Q: What does PBEsol ΔSCF on r2SCAN+rVV10 geometries give for a surface Zr atom (bonded to 6 O, and to 2 O of the adsorbate; 1.1 Å below the adsorbate-free surface's top heavy atom) beside reacted acetylacetone (enol) (split into C5H7O2 (on Zr) and H (on O)) on hydroxylated monoclinic ZrO2(-111), with 4.5 bridging OH per nm² (coverage 0.75 per nm²) (remark: its lab check passed, but had no case like this; other products may be lower; less sure for a transition metal in a compound)?
A: The binding energy offset of the zirconium 3d5/2 photoemission peak from the substrate's own peak is 0.42 eV.